PET-OMat-S (machine-learned potential) run on Al₂SbBi (Pm) finished: energy relative to the Pm order with 44% unlike pairs = -1.085 meV/atom
DFT-r2SCAN run on ordered Ga₀.₅Al₀.₅P (Pm), Pm order with 56% unlike pairs (remark: doubtful: it includes the strain energy of another functional's geometry) finished: energy relative to the Pm order with 44% unlike pairs = 0.556 meV/atom
DFT-PBE run on AlInN2 (Pm), Pm order with 56% unlike pairs (remark: doubtful: it includes the strain energy of another functional's geometry) finished: energy relative to the Pm order with 44% unlike pairs = -15.78 meV/atom
DFT-r2SCAN run on ordered GeS₀.₂₅Se₀.₅Te₀.₂₅ (Pm), Pm order with 67% unlike pairs (remark: doubtful: it includes the strain energy of another functional's geometry) finished: energy relative to the Pm order with 44% unlike pairs = -0.612 meV/atom